Calculated properties

## Ti₂NbO [P2₁]
r²SCAN+rVV10 results
G: 94 GPa
Young's modulus E: 242 GPa

## Na₂GdYSe₄ [R3̄m]
r²SCAN results
G: 27 GPa
Young's modulus E: 67 GPa

## Rb2WO2F4 [P21/m]
r²SCAN results
G: 14 GPa
Young's modulus E: 37 GPa

## Sc3CS2 [P-3m1]
r²SCAN results
G: 86 GPa
Young's modulus E: 208 GPa

## Mn₂Fe₂AsS [Cmcm]
r²SCAN results
G: 47 GPa
Young's modulus E: 121 GPa

## CsYFe₄As₄ [P4/mmm]
r²SCAN results
G: 27 GPa
Young's modulus E: 70 GPa

## Sb₂Se₂S [Pnma]
r²SCAN+rVV10 results
G: 14 GPa
Young's modulus E: 35 GPa

## Ti₂VWC₄ [I4̄m2]
r²SCAN results
G: 226 GPa
Young's modulus E: 541 GPa

## CaPo [P6₃/mmc]
r²SCAN results
G: 22 GPa
Young's modulus E: 55 GPa

## BaLa₄O₆ [Cmcm]
r²SCAN results
G: 43 GPa
Young's modulus E: 114 GPa

## ZnInNS [R3m]
r²SCAN+rVV10 results
G: 42 GPa
Young's modulus E: 112 GPa

## Au₂Bi₃ [P6₃/mmc]
r²SCAN+rVV10 results
G: 9 GPa
Young's modulus E: 26 GPa

## TlCuCd2Sb2Se4S2 [I-42m]
r²SCAN results
G: 12 GPa
Young's modulus E: 31 GPa

## CrFeAl₄ [P4/mmm]
r²SCAN results
G: 104 GPa
Young's modulus E: 245 GPa

## Pb₃In₂S₆ [C2/m]
r²SCAN results
G: 24 GPa
Young's modulus E: 62 GPa

## Ti6Si2P [P-62m]
r²SCAN results
G: 94 GPa
Young's modulus E: 235 GPa

## ScGaO₃ [C2/m]
r²SCAN results
G: 71 GPa
Young's modulus E: 185 GPa

## Cs₄Cu₆O₅ [P6₃/m]
r²SCAN+U results
G: 8 GPa
Young's modulus E: 23 GPa

## LiGaAs₄ [F222]
r²SCAN+rVV10 results
G: 21 GPa
Young's modulus E: 53 GPa

## BaCu₃O₄ [Cmmm]
r²SCAN+U results
G: 41 GPa
Young's modulus E: 107 GPa

## Ba3Ga2Ge4 [P31m]
r²SCAN results
G: 35 GPa
Young's modulus E: 84 GPa

## Be₃N₂ [R3m]
r²SCAN+rVV10 results
G: 172 GPa
Young's modulus E: 410 GPa

## CuSc₂AsS₂ [R3m]
r²SCAN results
G: 46 GPa
Young's modulus E: 117 GPa

## Sr2La4Bi3O4Te [P4/mmm]
r²SCAN results
G: 22 GPa
Young's modulus E: 58 GPa

## YMgPt₂ [P4/mmm]
r²SCAN results
G: 38 GPa
Young's modulus E: 102 GPa

## ZnSi₂Se [R3m]
r²SCAN results
G: 48 GPa
Young's modulus E: 118 GPa

## Ca₄Pb₃Ti₃Ta₅O₂₄F₃ [P1]
r²SCAN results
G: 74 GPa
Young's modulus E: 184 GPa

## CaBi₂O₄ [C2/m]
r²SCAN results
G: 16 GPa
Young's modulus E: 40 GPa

## ZnAl₃ [Pm3̄m]
r²SCAN results
G: 34 GPa
Young's modulus E: 90 GPa

## Zn₂SiS₂ [Pmn2₁]
r²SCAN results
G: 41 GPa
Young's modulus E: 104 GPa

## K₄Hf₂(O₂)F₁₀ [Pnnm]
r²SCAN+rVV10 results
G: 23 GPa
Young's modulus E: 60 GPa

## Ta₄CN₃ [Pm3̄m]
r²SCAN results
G: 157 GPa
Young's modulus E: 410 GPa